First-principles data

LDA gives Zr3Ti3SiAs2 (P31m) a density of electronic states g(E) within roughly 0.4 eV on either side of the Fermi level of 0.605 states/eV per atom.
LDA gives a (001) thin film of AlY3Se2 (about 13 Å thick (on the ordered crystal's own axes)) a density of electronic states g(E) within roughly 0.2 eV on either side of the Fermi level of 0.255 states/eV per atom.
r²SCAN predicts that a neutral Ge-on-Pt antisite (site 2 of 2) in Ba2Pt6SnGe (C2/m) (30-atom cell, from the pure elements) has a defect formation enthalpy ΔHf of 0.96 eV.
vdW-DF3-opt1 gives a (110) thin film of Pd2Nb (about 9 Å thick) a density of electronic states g(E) within roughly 0.2 eV on either side of the Fermi level of 0.809 states/eV per atom.
AM05 gives a neutral La monovacancy (site 5 of 5) in BiLa14Mg (P4/mmm, No. 123) (32-atom cell, from the pure elements) (remark: doubtful: it includes the strain energy of another functional's geometry) a defect formation enthalpy ΔHf of 1.74 eV.
r²SCAN+SOC predicts that the (110) face of AlCuPtTi (F-43m, No. 216) (4.3 Å film) has a surface formation energy of 1.81 J m⁻².
PBEsol gives a neutral Sn vacancy in La6SnSb (P4/mmm) (32-atom cell) a density of electronic states g(E) within roughly 0.4 eV on either side of the Fermi level of 1.207 states/eV per atom.
r²SCAN predicts that a Te dopant on an As site (site 1 of 3) in Ga8PAs7 (Fmm2, No. 42) (1 in 21) has an a-axis lattice constant of 8.041 angstrom, a lattice parameter b of 16.04 angstrom, a cell length c of 11.35 angstrom, an avg. dopant–NN distance (4 neighbors) of 2.697 angstrom and a ΔV/V (per-atom volumes) of 2.124 %.
PBEsol gives the (100) face of NiCoSi2 (P2_1, No. 4) (8.8 Å film) a surface formation energy of 2.32 J m⁻².
PBEsol predicts that Fe4Co3Pd (I41/amd) has an a-axis lattice constant of 5.748 angstrom, a cell length c of 11.25 angstrom, a ρ of 9.054 g/cm³, an average nearest-neighbor distance ⟨dNN⟩ of 2.435 angstrom and a separation of the closest pair of atoms of 2.408 angstrom.
OFR2 predicts that Ca9Ag18CdGa17 (I4mm) has a density of electronic states g(E) within roughly 0.4 eV on either side of the Fermi level of 0.482 states/eV per atom.
MS-PBEl predicts that neutral antisite Ta on the Ti sublattice in Ta2TiZrN4 (Pmm2, No. 25) (32-atom cell) has a density of electronic states g(E) within roughly 0.4 eV on either side of the Fermi level of 0.341 states/eV per atom.
PBEsol gives Y2MgBaO5 (Immm, No. 71) a theoretical direct gap Eg,dir of 2.929 eV.
PBEsol predicts that the (11-20) face of Cd3MgSTe3 (P3m1, No. 156) (6.7 Å film) has an ionisation energy of 5.53 eV.
r²SCAN gives the (11-20) surface of SrHfSb2 (R-3m) (6.3 Å film) a surface formation energy of 0.90 J m⁻².
HSE03 gives a (11-20) film of BeZnS2 (about 7 Å thick ({110} on the underlying cubic axes)) a theoretical direct gap Eg,dir of 4.324 eV.
PET-OMat-S (machine-learned potential) predicts that the (010) face of Rh2SrB2 (Fddd, No. 70) (4.7 Å film) has a surface formation energy of 1.19 J m⁻².
r²SCAN predicts that a Ge dopant on a Co site in delafossite CoPtO2 (1 in 7) has an a-axis lattice constant of 2.841 angstrom, a cell length c of 17.92 angstrom, an avg. dopant–NN distance (6 neighbors) of 1.898 angstrom and a ΔV/V (per-atom volumes) of 1.703 %.
SevenNet-l3i5 (machine-learned potential) gives MgCa5Te4S2 (C2/m, No. 12) a Debye temperature (elastic) of 258.9 K.
HSE06 gives a neutral O monovacancy (site 4 of 7) in H2Ti6O13 (C2/m, No. 12) (42-atom cell, from the pure elements) (remark: doubtful: the cell isn't fully relaxed) a defect formation enthalpy ΔHf of 5.07 eV.
PBEsol gives the (100) face of Ga3Re (P4_2/mnm, No. 136) (9.7 Å film) an average nearest-neighbor distance ⟨dNN⟩ of 2.494 angstrom, a distance between the top and bottom atomic planes of the slab of 8.644 angstrom and a separation of the closest pair of atoms of 2.337 angstrom.
PBEsol+U+SOC predicts that a Gd dopant on an Y site (site 1 of 2) in YSi3 (I4/mmm, No. 139) (1 in 8) has a density of electronic states g(E) within roughly 0.4 eV on either side of the Fermi level of 0.369 states/eV per atom, a total magnetization of the cell of 6.973 μ_B, a largest single-site spin moment (m_max) of 6.863 μ_B and a maximum magnitude of the site-projected orbital moment of 0.002 μ_B.
MVS predicts that Co3VZr2 (R-3m, No. 166) has a theoretical band gap Eg of 0.00 eV.
HSE06 predicts that Sr substituting for K in RbKHgTe (F-43m) (1 in 8) (remark: doubtful) has a total magnetization of the cell of 1 μ_B.